Computed values

Formula & Space group & Case & Functional & Result & experimental value \\
\hline
BaZnBi2 & I4/mmm & - & DFT-r2SCAN & volumetric mass density 7.95 g/cm^3; energy relative to competing phases 1 meV per atom; cohesive energy 2.63 eV/atom; DOS at E$_F$ 0.15 per eV per atom & density 7.98 g/cm³ (SrZnBi2 type, single crystal, X-ray density, X-ray diffraction) \\
AcCu$_3$Te$_3$ (actinium copper telluride) & R-3 & - & DFT-r2SCAN & volumetric mass density 7.12 g/cm^3; energy relative to competing phases 95 meV per atom; cohesive energy 3.80 eV/atom & - \\
CaIr$_2$B$_2$ (calcium iridium boride) & Fddd & - & DFT-PBE & volumetric mass density 9.97 g/cm^3; cohesive energy 6.49 eV/atom; DOS at E$_F$ 0.16 per eV per atom & - \\
SiAsH & R-3 & - & r2SCAN+rVV10 & volumetric mass density 3.28 g/cm^3; cohesive energy 3.44 eV/atom & - \\
ordered Sr$_2$Hg$_{0.5}$Cd$_{0.5}$Sn & P4/mmm & - & DFT-r2SCAN & volumetric mass density 5.72 g/cm^3; energy relative to competing phases 9 meV per atom; cohesive energy 2.58 eV/atom; DOS at E$_F$ 0.024 per eV per atom & - \\
NiBe$_2$B$_2$ (nickel beryllium boride) & Pnnm & - & DFT-PBE & volumetric mass density 3.98 g/cm^3; energy relative to competing phases 351 meV per atom; cohesive energy 4.81 eV/atom; DOS at E$_F$ 0.24 per eV per atom & - \\
Co2PdF6 & P42/mnm & - & r2SCAN+U & volumetric mass density 5.00 g/cm^3; energy relative to competing phases 11 meV per atom & - \\
CrMo$_4$GeB$_2$ & I4/mcm & no spin & DFT-r2SCAN & volumetric mass density 8.94 g/cm^3; cohesive energy 5.58 eV/atom; DOS at E$_F$ 0.657 per eV per atom & - \\
NbI$_4$ (niobium iodide) & Cc & - & DFT-r2SCAN & volumetric mass density 5.25 g/cm^3; energy relative to competing phases 51 meV per atom; cohesive energy 2.83 eV/atom & NbI4 (Cmc21): density 5.64 g/cm³ \\
Cs$_2$NaCrCl$_6$ (cesium sodium chromium chloride) & Fm-3m & - & r2SCAN+U+rVV10 & volumetric mass density 3.45 g/cm^3; energy relative to competing phases -17 meV per atom & - \\
tavorite LiFePO$_5$H & - & - & DFT-r2SCAN & volumetric mass density 3.32 g/cm^3; energy relative to competing phases -11 meV per atom; cohesive energy 4.97 eV/atom & density 3.29 g/cm³ (tavorite, measured specific gravity) \\
Cs2GeTeO6 & P-31c & - & r2SCAN+rVV10 & volumetric mass density 4.90 g/cm^3; cohesive energy 4.16 eV/atom & - \\
Sc-Zr-Pt compound ScZrPt$_2$ & Amm2 & - & DFT-r2SCAN & volumetric mass density 11.60 g/cm^3; energy relative to competing phases 21 meV per atom; cohesive energy 6.51 eV/atom; DOS at E$_F$ 0.59 per eV per atom & - \\
NaBiS$_2$ (sodium bismuth sulfide) & Fd-3m & - & DFT-PBE & volumetric mass density 5.04 g/cm^3; energy relative to competing phases -100 meV per atom; cohesive energy 3.19 eV/atom & - \\
MgBeS$_2$ (magnesium beryllium sulfide) & P3m1 & - & r2SCAN+rVV10 & volumetric mass density 2.43 g/cm^3; energy relative to competing phases 175 meV per atom; cohesive energy 4.25 eV/atom & - \\
Sr$_2$NbMoO$_6$ (strontium niobium molybdenum oxide) & I4/m & - & DFT-r2SCAN & volumetric mass density 5.89 g/cm^3; cohesive energy 6.19 eV/atom & - \\
Os$_9$Ta$_3$Si$_3$B$_2$ & P-62m & - & DFT-r2SCAN & volumetric mass density 17.38 g/cm^3; energy relative to competing phases 1 meV per atom; cohesive energy 7.71 eV/atom; DOS at E$_F$ 0.35 per eV per atom & - \\
VFe$_2$B$_2$ (vanadium iron boride) & P-4m2 & - & DFT-r2SCAN & volumetric mass density 6.56 g/cm^3; energy relative to competing phases 28 meV per atom; cohesive energy 5.76 eV/atom; DOS at E$_F$ 0.38 per eV per atom & - \\
γ-Fe2SiO4 & Fd-3m & - & r2SCAN+U & volumetric mass density 4.81 g/cm^3 & density 4.85 g/cm³ (spinel) \\
rock-salt ThP & - & - & DFT-r2SCAN & volumetric mass density 8.64 g/cm^3; energy relative to competing phases -310 meV per atom; cohesive energy 6.40 eV/atom; DOS at E$_F$ 0.60 per eV per atom & density 8.81 g/cm³ (cubic), cohesive energy 1270 kJ/mol (heats of formation) \\
PbMnO$_3$ (lead manganese oxide) & Pnma & - & r2SCAN+U & volumetric mass density 7.83 g/cm^3; energy relative to competing phases 104 meV per atom & - \\
Ba$_2$HgO$_3$ (barium mercury oxide) & Pnma & - & DFT-r2SCAN & volumetric mass density 7.47 g/cm^3; cohesive energy 4.17 eV/atom & - \\
CaPt$_6$B$_3$ (calcium platinum boride) & P3m1 & - & DFT-r2SCAN & volumetric mass density 13.15 g/cm^3; cohesive energy 5.99 eV/atom; DOS at E$_F$ 0.39 per eV per atom & - \\
Ce-Ni-Al compound CeNiAl$_4$ & Cmcm & - & DFT-r2SCAN & volumetric mass density 4.80 g/cm^3; energy relative to competing phases 1 meV per atom; cohesive energy 4.39 eV/atom; DOS at E$_F$ 0.53 per eV per atom & - \\
CsGaCl4 & I41/a & - & DFT-PBE & volumetric mass density 2.56 g/cm^3; energy relative to competing phases 16 meV per atom; cohesive energy 3.08 eV/atom & - \\
Pb2ZnWO6 & Fm-3m & - & DFT-r2SCAN & volumetric mass density 9.87 g/cm^3; energy relative to competing phases 61 meV per atom; cohesive energy 4.98 eV/atom & - \\
Hg$_2$GeSe$_4$ & I-42m & - & DFT-PBE & volumetric mass density 5.78 g/cm^3; energy relative to competing phases 77 meV per atom; cohesive energy 2.25 eV/atom & Hg2GeSe4 (tetragonal, low-temperature modification, I-4): density 7.179 g/cm³ (calculated from X-ray cell) \\
wurtzite CdS & P6$_3$mc & - & r2SCAN+rVV10 & volumetric mass density 4.79 g/cm^3; energy relative to competing phases -395 meV per atom; cohesive energy 2.99 eV/atom & density 4.82 g/cm³ (300 K), cohesive energy 128 kcal/mol \\
KAu$_2$As (potassium gold arsenide) & I4$_1$/amd & - & r2SCAN+rVV10 & volumetric mass density 6.78 g/cm^3; cohesive energy 3.15 eV/atom; DOS at E$_F$ 0.066 per eV per atom & - \\
K2CuMnCl6 & P4/mnc & - & r2SCAN+U+rVV10 & volumetric mass density 2.91 g/cm^3; energy relative to competing phases 9 meV per atom & - \\
AuCu3-type Sn$_3$Y & - & - & DFT-PBE & volumetric mass density 7.01 g/cm^3; energy relative to competing phases 34 meV per atom; cohesive energy 3.85 eV/atom; DOS at E$_F$ 0.63 per eV per atom & - \\
L10 CoNi & P4/mmm & - & DFT-PBE & volumetric mass density 8.96 g/cm^3; energy relative to competing phases 17 meV per atom; cohesive energy 4.89 eV/atom; DOS at E$_F$ 1.07 per eV per atom & - \\